r2SCAN+rVV10 run on tetragonal KNa2Mg2H7 (I4/mmm) finished: electron mass (in the ab plane) = 0.47 m_e, electron mass (along c) = 0.52 m_e
r²SCAN run on tetragonal Be2TeSe (I-42d) finished: electron mass (in the ab plane) = 0.37 m_e, electron mass (along c) = 0.37 m_e
r²SCAN run on monoclinic Fr2Cu2F7 (C2/m) finished: electron mass (along b) = 6.0 m_e, electron mass (at 2° from the normal to the bc plane) = 8.2 m_e
r2SCAN+U run on orthorhombic BiCrO4 (Cmmm) finished: electron mass (along a) = 0.43 m_e, electron mass (along b) = 0.58 m_e, electron mass (along c) = 0.75 m_e
r2SCAN+U run on triclinic Y4Mn5ZrO15 (P1) finished: electron mass (along a) = 1.3 m_e
r²SCAN run on monoclinic Ce2MnO2Te2 (C2/m) finished: electron mass (along b) = 0.65 m_e, electron mass (at 3° from the normal to the ab plane) = 1.9 m_e, electron mass (at 3° from a) = 3.2 m_e
r2SCAN+rVV10 run on HgPdCl6 (P-31c) finished: electron mass (in the ab plane) = 9.9 m_e, electron mass (along c) = 3.9 m_e
r2SCAN+rVV10 run on ErI2Br (C2/m) finished: electron mass (at 10° from a) = 0.78 m_e, electron mass (along b) = 1.1 m_e, electron mass (at 10° from the normal to the ab plane) = 1.7 m_e